DFT results

Formula & System & Functional & Remark & Result \\
\hline
amorphous In-Ga oxide (In:Ga = 1:5) & H atom (neighbours Ga at 1.84 Å (which has 5 O); nearest O at 2.57 and 2.64 Å; H at 0.884 Å) at an O vacancy holding two H (charge +1; as H2; the missing O was bonded to 3 Ga; nearest metals Ga at 2.2 Å, Ga at 2.2 Å, Ga at 2.5 Å, In at 3.5 Å and Ga at 3.7 Å) & HSE06 on r²SCAN geometries & not checked against measurements; a learned potential made the glass; it may ionize in a larger cell; this form is never the stable one in HSE06 & isotropic hyperfine constant A_iso of ¹H 177 MHz; A_min(¹H) (hyperfine principal value of smallest magnitude) 162 MHz; ¹H A-tensor principal value (middle by absolute value) 162 MHz; ¹H hyperfine coupling tensor principal component (largest in magnitude) 206 MHz \\
a-InGaO (In:Ga = 1:2) & H atom (neighbours Ga at 1.63 Å (which has 3 O), In at 2.06 Å (5 O); nearest O at 2.64 and 2.65 Å) at an O vacancy holding one H (charge 0; as H on metal; the missing O was bonded to 2 In and 1 Ga; nearest metals Ga at 1.8 Å, In at 2.2 Å, In at 2.3 Å, Ga at 3.0 Å and Ga at 3.4 Å) & HSE06 on r²SCAN geometries & not checked against measurements; a learned potential made the glass; this form is never the stable one in HSE06 & isotropic hyperfine constant A_iso of ¹H 52.2 MHz; A_min(¹H) (hyperfine principal value of smallest magnitude) 47.7 MHz; ¹H A-tensor principal value (middle by absolute value) 49.0 MHz; ¹H hyperfine coupling tensor principal component (largest in magnitude) 60.0 MHz \\
amorphous InGaZnO_x (In/Ga/Zn molar ratio 1/2/1) & H atom (neighbours In at 1.86 Å (which has 4 O), Zn at 1.87 Å (3 O), Ga at 2.19 Å (3 O); nearest O at 2.68 and 2.73 Å) at an O vacancy holding one H (charge 0; as H on metal; the missing O was bonded to 2 In and 1 Ga; nearest metals Zn at 1.7 Å, Ga at 1.9 Å, In at 2.4 Å, In at 2.5 Å and In at 3.8 Å) & LAK on r²SCAN geometries & not checked against measurements; a learned potential made the glass; it may ionize in a larger cell; this form is never the stable one in HSE06 & isotropic hyperfine constant A_iso of ¹H 30.6 MHz; A_min(¹H) (hyperfine principal value of smallest magnitude) 17.5 MHz; ¹H A-tensor principal value (middle by absolute value) 18.7 MHz; ¹H hyperfine coupling tensor principal component (largest in magnitude) 55.6 MHz \\
a-GaZnO (Ga:Zn = 5:1) & H atom (neighbours Ga at 1.68 Å (which has 4 O), Ga at 1.86 Å (3 O); nearest O at 2.48 and 2.60 Å) at an O vacancy holding one H (charge 0; as H on metal; the missing O was bonded to 3 Ga; nearest metals Ga at 1.5 Å, Ga at 1.8 Å, Ga at 2.1 Å, Ga at 3.2 Å and Ga at 3.7 Å) & LAK on r²SCAN geometries & not checked against measurements; a learned potential made the glass; this form is never the stable one in HSE06 & isotropic hyperfine constant A_iso of ¹H 191 MHz; A_min(¹H) (hyperfine principal value of smallest magnitude) 183 MHz; ¹H A-tensor principal value (middle by absolute value) 187 MHz; ¹H hyperfine coupling tensor principal component (largest in magnitude) 202 MHz \\
low-density amorphous InGaZnO4 (5.24 g/cm³) & H atom (neighbours Zn at 1.57 Å (which has 2 O), In at 2.08 Å (4 O); nearest O at 2.75 and 2.81 Å) at an O vacancy holding one H (charge 0; as H on metal; the missing O was bonded to 1 In and 2 Zn; nearest metals Zn at 1.8 Å, In at 1.9 Å, Zn at 2.1 Å, Zn at 2.5 Å and Zn at 3.2 Å) & LAK on r²SCAN geometries & not checked against measurements; a learned potential made the glass; this form is never the stable one in HSE06 & isotropic hyperfine constant A_iso of ¹H 4.1 MHz; A_min(¹H) (hyperfine principal value of smallest magnitude) 3.3 MHz; ¹H A-tensor principal value (middle by absolute value) 3.6 MHz; ¹H hyperfine coupling tensor principal component (largest in magnitude) 5.4 MHz \\
amorphous Ga-Zn oxide (Ga:Zn = 1:5) & H that isn't a hydroxyl's at interstitial H (charge 0; with a neutral H atom or a hole on O) & LAK on r²SCAN geometries & a learned potential made the glass; such forms are almost never the stable ones; some sites aren't minima in HSE06; some sites ionize in HSE06 & ¹H hyperfine Fermi contact term (9-site average) 487 MHz; ¹H isotropic hyperfine coupling a_iso (lowest of 9 sites) 274 MHz; maximum ¹H Fermi contact term among 9 sites 652 MHz; site-to-site variation in the isotropic ¹H hyperfine coupling (1σ, 9 sites) 142 MHz \\
amorphous InGaZnO_x (In/Ga/Zn molar ratio 2/1/1) & H atom (neighbours Ga at 1.90 Å (which has 5 O); nearest O at 2.36 and 2.55 Å) with the most spin in its sphere at interstitial H (charge 0; as H on metal; nearest metals Ga at 1.9 Å, Zn at 2.6 Å, Ga at 2.7 Å, Ga at 2.8 Å and In at 2.9 Å) & r²SCAN & a learned potential made the glass; this form is never the stable one in HSE06 & isotropic hyperfine constant A_iso of ¹H 1127 MHz; A_min(¹H) (hyperfine principal value of smallest magnitude) 1122 MHz; ¹H A-tensor principal value (middle by absolute value) 1127 MHz; ¹H hyperfine coupling tensor principal component (largest in magnitude) 1133 MHz \\
amorphous In-Zn oxide (In:Zn = 2:1) & H atom (neighbours In at 1.91 Å (which has 3 O), Zn at 1.99 Å (4 O), Zn at 2.07 Å (4 O); nearest O at 2.47 and 2.48 Å) at an O vacancy holding one H (charge 0; as H on metal; the missing O was bonded to 3 In; nearest metals In at 2.0 Å, In at 2.0 Å, In at 2.7 Å, In at 3.4 Å and In at 3.5 Å) & HSE06 on r²SCAN geometries & not checked against measurements; a learned potential made the glass; it may ionize in a larger cell; this form is never the stable one in HSE06 & isotropic hyperfine constant A_iso of ¹H 44.3 MHz; A_min(¹H) (hyperfine principal value of smallest magnitude) 42.9 MHz; ¹H A-tensor principal value (middle by absolute value) 43.3 MHz; ¹H hyperfine coupling tensor principal component (largest in magnitude) 46.6 MHz \\
amorphous InGaZnO_x (In/Ga/Zn molar ratio 1/1/2) & H that isn't a hydroxyl's at interstitial H (charge 0; with a neutral H atom or a hole on O) & HSE06 on r²SCAN geometries & a learned potential made the glass; such forms are almost never the stable ones; some sites aren't minima in HSE06; most sites ionize in HSE06 & ¹H hyperfine Fermi contact term (10-site average) 849 MHz; ¹H isotropic hyperfine coupling a_iso (lowest of 10 sites) 341 MHz; maximum ¹H Fermi contact term among 10 sites 1127 MHz; site-to-site variation in the isotropic ¹H hyperfine coupling (1σ, 10 sites) 223 MHz; isotropic ¹H hyperfine coupling (mean over the 3 sites where it's bonded to 1 Zn) 1073 MHz; isotropic ¹H hyperfine coupling (mean over the 4 sites where it's bonded to 2 Zn) 813 MHz \\
amorphous InGaZnO_x (In/Ga/Zn molar ratio 1/3/2) & H atom (neighbours Ga at 1.62 Å (which has 3 O), Ga at 1.84 Å (3 O); nearest O at 2.83 and 2.90 Å) at an O vacancy holding one H (charge 0; as H on metal; the missing O was bonded to 2 Ga and 1 Zn; nearest metals Ga at 1.8 Å, Ga at 1.9 Å, Zn at 2.6 Å, Ga at 3.5 Å and Zn at 3.6 Å) & r²SCAN & not checked against measurements; a learned potential made the glass; this form is never the stable one in HSE06 & isotropic hyperfine constant A_iso of ¹H 11.4 MHz; A_min(¹H) (hyperfine principal value of smallest magnitude) -0.1 MHz; ¹H A-tensor principal value (middle by absolute value) 0.2 MHz; ¹H hyperfine coupling tensor principal component (largest in magnitude) 33.9 MHz \\
a-GaZnO (Ga:Zn = 1:1) & H that isn't a hydroxyl's at interstitial H (charge 0; with a neutral H atom or a hole on O) & HSE06 on r²SCAN geometries & a learned potential made the glass; such forms are almost never the stable ones; some sites aren't minima in HSE06; some sites ionize in HSE06 & ¹H hyperfine Fermi contact term (8-site average) 923 MHz; ¹H isotropic hyperfine coupling a_iso (lowest of 8 sites) 809 MHz; maximum ¹H Fermi contact term among 8 sites 1135 MHz; site-to-site variation in the isotropic ¹H hyperfine coupling (1σ, 8 sites) 102 MHz \\
a-GaZnO (Ga:Zn = 1:2) & H atom (neighbours Zn at 1.81 Å (which has 4 O); nearest O at 2.17 and 2.25 Å) with the most spin in its sphere at interstitial H (charge 0; as H on metal; nearest metals Zn at 1.8 Å, Zn at 2.3 Å, Zn at 2.4 Å, Ga at 2.7 Å and Ga at 2.8 Å) & LAK on r²SCAN geometries & a learned potential made the glass; the structure isn't a minimum in HSE06; this form is never the stable one in HSE06 & isotropic hyperfine constant A_iso of ¹H 1007 MHz; A_min(¹H) (hyperfine principal value of smallest magnitude) 1001 MHz; ¹H A-tensor principal value (middle by absolute value) 1009 MHz; ¹H hyperfine coupling tensor principal component (largest in magnitude) 1012 MHz \\
amorphous InGaZnO_x (In/Ga/Zn molar ratio 5/1/6) & H that isn't a hydroxyl's at an O vacancy holding one H (charge 0; with one electron trapped on metals) & HSE06 on r²SCAN geometries & not checked against measurements; a learned potential made the glass; such forms are almost never the stable ones; most sites may ionize in a larger cell; some sites aren't minima in HSE06 & ¹H hyperfine Fermi contact term (6-site average) 80 MHz; ¹H isotropic hyperfine coupling a_iso (lowest of 6 sites) 6 MHz; maximum ¹H Fermi contact term among 6 sites 322 MHz; site-to-site variation in the isotropic ¹H hyperfine coupling (1σ, 6 sites) 121 MHz \\
a-InZnO (In:Zn = 1:5) & H atom (neighbours Zn at 1.84 Å (which has 4 O), In at 2.00 Å (4 O); nearest O at 2.60 and 2.72 Å) at an O vacancy holding one H (charge 0; as H on metal; the missing O was bonded to 2 In and 1 Zn; nearest metals In at 2.3 Å, Zn at 2.5 Å, Zn at 2.6 Å, In at 2.7 Å and In at 2.8 Å) & r²SCAN & not checked against measurements; a learned potential made the glass; the structure isn't a minimum in HSE06; this form is never the stable one in HSE06 & isotropic hyperfine constant A_iso of ¹H 70.7 MHz; A_min(¹H) (hyperfine principal value of smallest magnitude) 67.9 MHz; ¹H A-tensor principal value (middle by absolute value) 68.9 MHz; ¹H hyperfine coupling tensor principal component (largest in magnitude) 75.4 MHz \\
a-InZnO (In:Zn = 5:1) & H atom (neighbours Zn at 1.72 Å (which has 3 O), In at 2.10 Å (5 O); nearest O at 2.60 and 2.63 Å; H at 1.74 Å) with the most spin in its sphere at an O vacancy holding two H (charge +1; as two H on metals; the missing O was bonded to 4 In and 1 Zn; nearest metals Zn at 1.9 Å, In at 2.4 Å, In at 2.6 Å, In at 2.8 Å and In at 2.8 Å) & LAK on r²SCAN geometries & a learned potential made the glass; the structure isn't a minimum in HSE06; this form is never the stable one in HSE06 & isotropic hyperfine constant A_iso of ¹H 612 MHz; A_min(¹H) (hyperfine principal value of smallest magnitude) 610 MHz; ¹H A-tensor principal value (middle by absolute value) 611 MHz; ¹H hyperfine coupling tensor principal component (largest in magnitude) 616 MHz \\
amorphous Ga2O3 & H atom (neighbours Ga at 1.62 Å (which has 4 O), Ga at 2.13 Å (3 O); nearest O at 2.60 and 2.74 Å) at an O vacancy holding one H (charge 0; as H on metal; the missing O was bonded to 3 Ga; nearest metals Ga at 1.8 Å, Ga at 2.0 Å, Ga at 2.2 Å, Ga at 3.2 Å and Ga at 3.3 Å) & r²SCAN & not checked against measurements; a learned potential made the glass; this form is never the stable one in HSE06 & isotropic hyperfine constant A_iso of ¹H 41.1 MHz; A_min(¹H) (hyperfine principal value of smallest magnitude) 31.5 MHz; ¹H A-tensor principal value (middle by absolute value) 33.3 MHz; ¹H hyperfine coupling tensor principal component (largest in magnitude) 58.4 MHz \\